First-principles data

Within LDA, a (1 1 1)-oriented Pt3Nd surface in Pm-3m is found to have a surface energy per unit area of 1.8 J/m2.

Within PBEsol, a (10-13)-oriented omega-tungsten diboride surface is found to have a surface energy per unit area of 2.8 J/m2.

Within r2SCAN, the (21-30) surface of YNiZn in P-62m (no spin) is found to have a surface energy per unit area of 1.4 J/m2.

The (001) surface of NbMn2Ni9 in P4/mmm was studied in r2SCAN, where its surface energy per unit area equals 2.3 J/m2.

The (103) surface of CuBe2GaSe4 in I-4 was studied in r2SCAN+rVV10, where its surface energy per unit area equals 0.8 J/m2.

The (10-12) surface of beta-Mg3As2 in P-3m1 was studied in r2SCAN+rVV10, where its surface energy per unit area equals 0.8 J/m2.

a (1 0 2)-oriented Cd7Be8MgSi16As32 surface in I-4 was studied in r2SCAN, where its surface energy per unit area equals 0.8 J/m2.

The (510) surface of CuHgInTe3 in C2221 was studied in r2SCAN+rVV10, where its surface energy per unit area equals 0.4 J/m2.

Within r2SCAN, the (110) surface of Nb3Te in Pm-3n is found to have a surface energy per unit area of 1.6 J/m2.

The (0 0 1) surface plane of zirconium molybdate (ZrMo2O8) in C2/m was studied in r2SCAN+rVV10, where its surface energy per unit area equals 0.3 J/m2.

Within r2SCAN, a (1 2 3)-oriented kesterite copper magnesium tin sulfide surface (remark: may be polar) is found to have a surface energy per unit area of 0.6 J/m2.

a (10-10)-oriented AlV2N surface in P6_3/mmc was studied in r2SCAN, where its surface energy per unit area equals 1.9 J/m2.

a (1 0 0)-oriented CrSc16Mg7O32 surface in P-43m was studied in r2SCAN, where its surface energy per unit area equals 1.4 J/m2.

The (20-25) surface plane of magnesium zirconate (MgZrO3) in R-3 was studied in r2SCAN+rVV10, where its surface energy per unit area equals 1.5 J/m2.

The (01-15) surface plane of calcium hafnate (CaHfO3) in R3c was studied in r2SCAN, where its surface energy per unit area equals 1.6 J/m2.

a (2 1 1)-oriented PbB2Se4 surface in I422 was studied in r2SCAN, where its surface energy per unit area equals 0.2 J/m2.

Within r2SCAN, a (1 0 1)-oriented SnZnNa2Se4 surface in I-4 is found to have a surface energy per unit area of 0.3 J/m2.

a (0 1 0)-oriented Al6Co5Mn surface in Cmmm was studied in r2SCAN, where its surface energy per unit area equals 2.1 J/m2.

a (11-22)-oriented AlWSi surface in P3_212 was studied in r2SCAN, where its surface energy per unit area equals 2.4 J/m2.

Within r2SCAN, a (0 0 1)-oriented mullite-type Mn2BiO5 surface is found to have a surface energy per unit area of 0.9 J/m2.

Within r2SCAN, a (1 0 0)-oriented K2SiN2 surface in Ibam is found to have a surface energy per unit area of 0.4 J/m2.

The (2 1 -1) surface plane of yttrium oxytungstate (Y2WO6) in P2/c was studied in r2SCAN, where its surface energy per unit area equals 1.0 J/m2.

Within r2SCAN, a (2 1 0)-oriented CdHgTe2 surface in P-4m2 is found to have a surface energy per unit area of 0.2 J/m2.

Within r2SCAN, a (0 4 -1)-oriented CoFe9Mn3 surface in P1 is found to have a surface energy per unit area of 2.4 J/m2.

The (20-21) surface plane of chromium gallium carbide (Cr2GaC) in P6_3/mmc was studied in r2SCAN, where its surface energy per unit area equals 1.9 J/m2.

a (0 0 1)-oriented Pt5Rh7 surface in C2/m was studied in r2SCAN, where its surface energy per unit area equals 1.8 J/m2.

The (21-30) surface plane of iridium monoboride (IrB) in P-6m2 was studied in r2SCAN, where its surface energy per unit area equals 2.2 J/m2.

a (1 0 1)-oriented Sc2O surface in I4_1/amd was studied in r2SCAN, where its surface energy per unit area equals 1.5 J/m2.

Within r2SCAN, a (1 0 1)-oriented TaCsN2 surface in I-42d (remark: may be polar) is found to have a surface energy per unit area of 1.4 J/m2.

The (101) surface of ZrAl2Ge in I4/mmm was studied in PBEsol, where its surface energy per unit area equals 1.4 J/m2.

Within r2SCAN, a (1 0 3)-oriented chalcopyrite GaInP2 surface is found to have a surface energy per unit area of 1.0 J/m2.

Within PBEsol, a (1 0 0)-oriented Cr3Si-type PtNb3 surface is found to have a surface energy per unit area of 2.6 J/m2.